DFT results

compound; case; theory; remark; ⁶⁷Zn C_Q [MHz]; electric-field-gradient (EFG) asymmetry η
amorphous phase of InGaZnO4 (3 K/ps quench); "Zn atom (neighbours O at 1.91, 1.99, 2.09 and 2.26 Å; H at 1.81 Å; nearest metal Zn at 2.81 Å; 1.81 Å from the defect) at an O vacancy holding one H (charge +1; as H on metal; the missing O was bonded to 2 In, 1 Ga and 1 Zn; nearest metals In at 2.1 Å, Zn at 2.2 Å, Ga at 2.2 Å, In at 2.8 Å and Ga at 3.3 Å)"; HSE06 on r2SCAN geometries; "such values missed their lab check; a learned potential made the glass; includes a lasting rearrangement of the glass"; 22.9; 0.55